DFT results

Ir on Pd's site in amorphous Pd80Si20 (mean over sites) was studied in r2SCAN (remark: not checked against measurements; a learned potential made the glass; other atoms move most in some hops; some hops don't start from their lowest state; sites were chosen for an easy hop of the host's atom), where its hopping barrier to a neighbouring vacant Pd site equals 0.32 eV.